Calculated properties

vdW-DF2 run on (0 1 0)-oriented Ag2GeS2Te surface (Imm2, orthorhombic), film 5.9 angstroms in thickness (remark: doubtful: it includes the strain energy of another functional's geometry) finished: E_surf = 0.35 J m⁻²
PBEsol run on PbCl2-type CaF2, point defect v_F^{0} (4-fold site), periodic cell with 24 atoms finished: total spin moment ms of the cell = 1 Bohr magnetons, largest atomic spin magnetic moment = 0.050 Bohr magnetons
PBEsol run on (1 1 0)-oriented RuRh2NiAl4 surface (P4mm, tetragonal), film 4.2 angstroms in thickness finished: E_surf = 2.29 J m⁻²
HSE06 run on Hg3STe2 (Cm, monoclinic), point defect v_S^{0}, periodic cell with 36 atoms finished: calculated width of the largest electronic gap close to EF = 0.804 eV, calculated highest occupied to lowest unoccupied eigenvalue gap = 0.804 eV